A Pt atom (bonded to 4 C, and to 3 Ru of the surface) of intact adsorbed Pt(MeCp)Me3 on pristine ruthenium (0001) substrate (coverage 0.99 per nm²) was studied in RPBE ΔSCF on r2SCAN+rVV10 geometries (remark: its lab check passed, but had no case like this; partly dissociated, with a bond stretched by over 18%; its calibration, in a metal, may not carry over; at best metastable, as a reacted form is lower; less sure for a transition metal in a compound), where its core-level Pt 4f7/2 binding energy (from the Fermi level, calibrated to one measured line) equals 72.19 eV.